First-principles data

CsAgCdS2 [P2/c] by DFT-PBEsol (remark: doubtful: it relaxed to a cell whose proportions differ from the given one's by over 8%) → hole eff. mass (directional harmonic avg.) 0.901 mₑ
ordered Rb$_{0.5}$K$_{0.5}$CO [Cmcm], -1.5% uniaxial strain along [010] by DFT-PBEsol (remark: doubtful) → hole eff. mass (directional harmonic avg.) 2.400 mₑ
ordered W$_{0.75}$Mo$_{0.25}$O$_3$ [Pmmm] by r²SCAN+rVV10 (remark: doubtful) → hole eff. mass (directional harmonic avg.) 1.690 mₑ
ordered Cd$_{0.75}$Hg$_{0.25}$S [Amm2], -1.5% biaxial strain in the (010) plane by DFT-r2SCAN → hole eff. mass (directional harmonic avg.) 0.317 mₑ, optical transition energy (median) 5.679 eV, strain energy per atom 3.206 meV/atom, mean in-plane stress (negative in compression) -1.193 GPa
rhombohedral BiFeO$_3$, +5.4% shear strain between [0001] and [11-20] by r²SCAN+rVV10 (remark: doubtful) → hole eff. mass (directional harmonic avg.) 1.880 mₑ
AlN [Fm-3m], -3% uniaxial strain along [110] by DFT-PBEsol → hole eff. mass (directional harmonic avg.) 0.585 mₑ, strain energy per atom 14.15 meV/atom, applied uniaxial stress (σ > 0 for tension) -18.68 GPa
Pb5Se2I6 [C2/m] by SCAN (remark: doubtful) → hole eff. mass (directional harmonic avg.) 1.577 mₑ
delafossite AgAlO$_2$ [R$\bar{3}$m] by WC (remark: doubtful) → hole eff. mass (directional harmonic avg.) 1.226 mₑ
titanite-type CaSi2O5 [C2/c] by DFT-HSE06 (remark: doubtful) → hole eff. mass (directional harmonic avg.) 2.290 mₑ
Li$_3$TaS$_3$Te [R3m] by DFT-r2SCAN → hole eff. mass (directional harmonic avg.) 1.853 mₑ
lanthanum yttrium lutetium oxide La$_2$Y$_3$LuO$_9$ [P3m1] by AM05 (remark: doubtful) → hole eff. mass (directional harmonic avg.) 6.768 mₑ
stishovite (SiO2) [P42/mnm] by WC → hole eff. mass (directional harmonic avg.) 1.191 mₑ
Mg$_6$Te$_5$Se [C2/m], -3.6% uniaxial strain along [010] by TASK → hole eff. mass (directional harmonic avg.) 0.380 mₑ
Ba$_2$Si$_3$O$_8$ [P2$_1$], +1.5% biaxial strain in the (001) plane by DFT-r2SCAN (remark: doubtful) → hole eff. mass (directional harmonic avg.) 5.208 mₑ
CHF3 [P63], at 3 GPa by HSE06+D3 (remark: doubtful) → hole eff. mass (directional harmonic avg.) 7.468 mₑ
sodium silver titanium telluride NaAg$_3$TiTe$_4$ [P$\bar{4}$3m] by PBEsol+SOC → hole eff. mass (directional harmonic avg.) 0.444 mₑ